According to PBEsol, Ag2SnP2 (P-3m1) has a formation enthalpy of 0.11 eV/atom. At the PBEsol level, MnCo3Al4 (P4/mmm) shows a mean density of states in a window of roughly ±0.4 eV centred on EF of 0.529 states/eV per atom, a near-EF spin polarization of -15.98 %, a largest local magnetic moment (spin contribution) of 1.942 μB, a magnetocrystalline anisotropy energy E_MCA (positive favors an easy axis) of 0.046 meV per atom, a magnetocrystalline anisotropy energy per unit volume (positive values favor an easy axis) of 0.639 MJ/m³ and a M_orb for the most magnetic atomic species of 0.034 μB. According to SOGGA, Ca6SnGeO2 (P4/mmm) (1/1 SL) has a formation enthalpy of -1.63 eV/atom. At the r2SCAN level, CsRhS2 (R-3m) shows a formation enthalpy of -0.89 eV/atom. According to HISS, HfLi2AgAuHg (Pm) (1/1 SL) has an atomic volume of 18.0 Å³ per atom. At the MACE-MPA-0 (machine-learned potential) level, Gd3GaO (Pm-3m) shows a B0 of 88 GPa. At the HLE17 level, SrCaGe2O6 (P4/mmm) (1/1 SL) (remark: doubtful) shows a harmonic mean of the directional hole effective masses of 1.106 m_e. According to r2SCAN, ZrCd6 (Fm-3m) has a mean density of states in a window of roughly ±0.4 eV centred on EF of 0.755 states/eV per atom. According to r2SCAN, Mg2YLuAu4Zn4 (P2/c) (2/2 SL) has an average distance from Y to its 14 nearest neighbors of 3.160 Å and an average distance from Lu to its 14 nearest neighbors of 3.144 Å. According to r2SCAN, BaCaCu2AsSb (Pmm2) (2/2 SL) has a formation enthalpy of -0.82 eV/atom. According to rSCAN, SrLi2O2 (I4_1/amd) (remark: doubtful: it includes the strain energy of another functional's geometry) has a formation enthalpy of -2.23 eV/atom. At the PET-OMat-S (machine-learned potential) level, CoNiPt2 (Pmmm) (1 + 1 superlattice) shows a B0 of 189 GPa.